First-principles data

## Mg2Cd5ZnS8 in Cm
GW (G₀W₀@PBEsol) results
theoretical maximum gap around the Fermi energy: 2.533 eV
theoretical energy gap between occupied and unoccupied states: 2.533 eV

## tetragonal Y2Co2Ga in P4/mbm, neutral native Co interstitial, 30-atom cell
GGA-PBEsol results
remark: doubtful: it relaxed to a cell whose proportions differ from the given one's by over 8%
D(E) averaged from about 0.4 eV below to about 0.4 eV above EF: 0.929 states/eV per atom
degree of spin polarisation around EF: -1.76 %
M_tot per cell: 0.682 μB
max. atomic spin moment ms: 0.357 μB

## trigonal TiNbCSn in P-3m1, neutral C-site vacancy (next to 6 Nb), 32-atom cell
r²SCAN results
D(E) averaged from about 0.4 eV below to about 0.4 eV above EF: 0.484 states/eV per atom

## tetragonal KNa2NiO2 in I4/mmm, substitutional Mn on the Ni site, 1 in 5
GGA-PBEsol results
remark: doubtful: two programs disagree under PBEsol
max. atomic spin moment ms: 3.212 μB

## monoclinic LaAu6 in C2/c, (0 1 0)-oriented surface, 7.8 Å film
GGA-PBEsol results
D(E) averaged from about 0.2 eV below to about 0.2 eV above EF: 0.394 states/eV per atom

## orthorhombic AuAg4Al in Cmmm, (1 0 0)-oriented surface, 7.8 Å film
r²SCAN+SOC results
WF: 4.39 eV

## hexagonal TiB2, substitutional Nb on the Ti site, 12.5% Nb
TPSS results
D(E) averaged from about 0.4 eV below to about 0.4 eV above EF: 0.174 states/eV per atom

## zinc-blende MgSe in F-43m
evGW0@r²SCAN results
theoretical maximum gap around the Fermi energy: 4.372 eV
theoretical energy gap between occupied and unoccupied states: 4.372 eV
measured: band gap 4.05 eV (zinc blende, 300 K)

## Co2AgCu in I4/mmm, (100) surface, 3.6 Å film
HISS results
remark: doubtful
degree of spin polarisation around EF: 4.29 %

## monoclinic SrS2 in C2/c, neutral Sr-site vacancy, 24-atom cell, Sr-rich
PET-OMat-S+D3(BJ) (machine-learned potential) results
defect formation enthalpy ΔHf: 6.52 eV

## tetragonal Ti2NiZn5 in I4/mmm, (1 0 0)-oriented surface, 3.8 Å film
GGA-PBEsol results
total magnetic moment per atom: 0.31 μB/atom

## cubic PdNiIn2 in Fm-3m
TM results
D(E) averaged from about 0.2 eV below to about 0.2 eV above EF: 0.399 states/eV per atom
⟨vF⟩: 8.753 10⁵ m/s

## monoclinic PdTe5 in P2/m
PET-OMat-S (machine-learned potential) results
average volume per atom: 29.7 Å³/atom

## Mg5Pd4In4 in P-1, neutral Mg-on-In antisite, 26-atom cell, from the pure elements
GGA-PBEsol results
remark: doubtful
defect formation enthalpy ΔHf: -0.27 eV

## trigonal CsSrSbBr6 in P312, (11-20)-oriented surface, 3.8 Å film
PET-MAD-S 1.6 (machine-learned potential) results
surface energy: 0.19 J/m2

## monoclinic Sc4Ni2GaGe4 in C2/m
r²SCAN results
Debye characteristic temperature from elastic data: 428.5 K

## rhombohedral Sn2AsTe in R3m
PET-MAD-S 1.6 (machine-learned potential) results
remark: without LO-TO splitting
highest-frequency Γ mode without LO–TO splitting: 163 cm⁻¹

## tetragonal La8Sn5P in I-4, neutral native Sn interstitial, 28-atom cell, from the pure elements
rev-vdW-DF2 results
remark: doubtful: it includes the strain energy of another functional's geometry
defect formation enthalpy ΔHf: 0.97 eV

## trigonal Ga11GeSe6S6 in P3, middle pair
r²SCAN+D3(BJ) results
shortest Ge···Ge pair distance d_min: 3.777 Å

## NaLaHf2O6 in Imm2, Zr substituting for Hf, 1 in 8
HSE results
theoretical maximum gap around the Fermi energy: 5.567 eV
theoretical energy gap between occupied and unoccupied states: 5.567 eV

## monoclinic Ba2Ag2Cu2SeS3 in Cm
r²SCAN results
average volume per atom: 22.7 Å³/atom

## V6AlSn in Pm-3, Ge substituting for Al, 1 in 4
GGA-PBEsol results
energy of substitution: -0.96 eV

## Zr3ON in R3c
HSE results
D(E) averaged from about 0.4 eV below to about 0.4 eV above EF: 0.327 states/eV per atom

## hexagonal Ca6NiSb2 in P-62m, (10-10)-oriented surface, 7.1 Å film
r²SCAN results
surface energy: 0.62 J/m2

## tetragonal Ca2Pt4Zn3Ga in P-4m2, neutral Ca-site vacancy, 30-atom cell
MS0 results
D(E) averaged from about 0.4 eV below to about 0.4 eV above EF: 0.305 states/eV per atom

## monoclinic Cu3AgCd2Ge2Te8 in C2
ωB97X results
theoretical energy gap: 4.56 eV

## ZrMo2Ga4 in I4/mmm
GGA-PBEsol results
D(E) averaged from about 0.4 eV below to about 0.4 eV above EF: 0.526 states/eV per atom
G_VRH: 77.80 GPa
VRH Young's modulus: 201.7 GPa
elastic modulus C11: 279.9 GPa
elastic modulus C12: 134.3 GPa
elastic modulus C13: 84.32 GPa

## monoclinic ZrSnSe4 in P2/c
HSE06+D3 results
theoretical energy gap: 0.97 eV

## trigonal SrScPt2Ga2 in P-3m1
PET-OMat-S (machine-learned potential) results
elastic modulus C44: 20.94 GPa
Poisson's ratio (Hill): 0.350
aggregate compressional wave velocity VP: 3.523 km s⁻¹
isotropic aggregate VS: 1.691 km s⁻¹
Debye characteristic temperature from elastic data: 205.0 K

## monoclinic Pb4Sn3Se2Te5 in Cm, neutral Sn-site vacancy (site 3 of 3), 42-atom cell, from the pure elements
GGA-PBEsol results
remark: doubtful
defect formation enthalpy ΔHf: 1.21 eV

## GaAl3B4N8 in Cm
DD-RSH-CAM results
theoretical maximum gap around the Fermi energy: 6.273 eV
theoretical energy gap between occupied and unoccupied states: 6.273 eV

## tetragonal BaAg2Bi2 in P4/nmm, (1 0 0)-oriented surface, 9.9 Å film
optB88-vdW results
WF: 4.00 eV